We ran optB88-vdW//r²SCAN+rVV10 on the reaction N-H* + MoF6 → N-MoF5* + HF on amorphous Si3N4 with 4.3 NH2 and 4.3 NH per nm² (1.16 nm² cell) (remark: not checked against measurements; its edge-sharing tetrahedra may be unusually reactive; one patch of a glass that a learned potential made; the slab has a lower form) and found that its ΔE_rxn (separated reactants → adsorbed products) is -0.74 eV, its reaction energy from the separated reactants to the separated products is -0.47 eV and its ΔE_des (gaseous product) is 0.28 eV. We ran ωB97M-V//ωB97X-D3(BJ) on the gas-phase ion-pair formation e⁻ + Zn(SiMe3) → Zn⁺ + SiMe3⁻ + e⁻ (remark: not checked against measurements) and found that its thermodynamic threshold energy at 0 K is 9.11 eV. We ran B2GP-PLYP-D3(BJ)//ωB97X-D3(BJ) on gaseous ReMe4⁻ (singlet, anion of: tetramethylrhenium) and found that its electronic energy of the triplet state with respect to the singlet state is 0.38 eV. When an O atom (bonded to 3 Ga; 2.58 Å from the defect) at an O vacancy (charge +2; the missing O was bonded to 1 In and 2 Ga; nearest metals Ga at 1.9 Å, Ga at 2.2 Å, In at 2.7 Å, Ga at 3.2 Å and Zn at 3.5 Å) in amorphous InGaZnO4 of low density (5.24 g/cm³) is calculated with LAK on r²SCAN geometries (remark: such values missed their lab check; a learned potential made the glass), the C_Q(¹⁷O) is 6.40 MHz. When the band of the O-H stretch of weakly hydrogen-bonded OH bonded to Si (2 modes per cell) at the reacting site after the step O-H* + Si(nPr)Cl3 → O-SiCl3* + C3H8 on (101) surface of α-cristobalite SiO₂ with 4.9 Q³ silanols/nm² (1.6 nm² supercell) is calculated with r²SCAN+rVV10 (remark: such values missed their lab check in r2SCAN+rVV10; the product may have lower forms; rough for a hydrogen-bonded group), the Morse estimate of the anharmonic vibrational wave number is 3559 cm⁻¹. We ran PBE0-D3(BJ) on gaseous Ca(NH2)2 and found that its Ca-N bond distance, center to ligand is 2.156 Å, its q_IAO of the central Ca is 1.84 e and its Q_Bader of the central Ca is 1.59 e. We ran PBE0-D3(BJ) on the gas-phase reaction SiMe3(OCH2CF3) → SiMe3 + OCH2CF3 (remark: not checked against measurements) and found that its bond dissociation enthalpy (BDE) at 298 K is 470.5 kJ mol⁻¹ and its entropy change of the reaction at 298 K and 1 bar is 188 J/(mol K). When 7.6×10²⁰ cm⁻³ P-doped SiC (polytype 3C, F-43m, C-site dopant fraction 1.56%) (neutral dopants arranged periodically, fixed undoped r2SCAN cell, without spin-orbit interaction) is calculated with TASK on r²SCAN geometries (remark: not checked against measurements), the number of conduction-band electrons per donor is 1.